Computed values

[DFT-r2SCAN] hafnium aluminum silicide (HfAl2Si) (space group I4/mmm): atomic volume = 16 Å3/atom
[AMSET without the carriers' screening of phonons (r2SCAN's bands fitted to HSE06's, with spin-orbit coupling)] As2Te2Se (space group R-3m), temperature: 600, bands: hse06, carriers: electrons, doping: 19: Fröhlich scattering fraction for electrons in the impurity-free crystal at 600 K = 89 %, electron POP scattering rate at 600 K (undoped crystal) = 48.5 per ps, thermoelectric power from AMSET for 10¹⁹ electrons/cm³ at 600 K = -227 uV/K
[Boltzmann equation in PET-MAD, on a structure that the potential relaxed and DFT didn't] AlTi2AsO8 (space group Immm), temperature: 300: coherence fraction κC/κL at 300 K (MLIP, BTE) = 4.93 %, Γ_4ph/Γ_total of heat-carrying modes (300 K, BTE, ML potential) = 10.0 %, phonon mean free path at 50% cumulative lattice thermal conductivity at 300 K (BTE, machine-learning potential) = 26.7 nm, κph(300 K) along a from Boltzmann transport with a machine-learned force field = 12.82 W/m·K, κL along b at 300 K (BTE, MLIP) = 13.01 W/m·K, lattice thermal conductivity along the c axis at 300 K (BTE, MLIP) = 17.63 W/m·K
[r2SCAN+rVV10] Ca2HBr2F (space group P-4m2): formation energy = -2.4 eV atom⁻¹
[a calculation of the electrons' pair interaction (RPA screening on LDA's bands)] Li2Zr3N4 (space group R-3m): dimensionless screened Coulomb repulsion μ = 0.24
[DFT-r2SCAN] CaBeO2 (space group P3121), temperature: 300, grain: 20: κL,c(300 K) from DFT (r2SCAN) + phonon BTE = 10.57 W/m·K
[DD-r2SCANH with spin-orbit coupling] SrSbSe2F (space group Pca21): theoretical band gap Eg = 1.4 eV
[strained cells' stresses (r2SCAN+rVV10)] silver tantalum telluride (Ag3TaTe4) (space group P-43m), temperature: 300, bands: hse06, carriers: holes, doping: 19: input longitudinal modulus for the AMSET calculation = 36 GPa
[DFT-PBEsol] zirconium oxide (Zr3O2) (space group Amm2), (010) face: γ_surf = 2.0 J/m^2
[DFT-HSE06] GeSi2N4 (space group P21/m): theoretical band gap Eg = 5.2 eV
[r2SCAN+rVV10, from the Fermi surface] SrCa3Al2Ge2O12 (space group R3m): average plasma frequency = 2.36 eV
[Boltzmann equation in PET-MAD, on a structure that the potential relaxed and DFT didn't, with Rb's mass set to 132.9] rubidium copper vanadium oxide (Rb2CuVO4) (space group C2/m), temperature: 300, mass of: Rb, mass: 132.9: average phonon linewidth-to-frequency ratio at 300 K from the Boltzmann transport equation using a machine-learned potential with the mass of one element altered = 17.6 %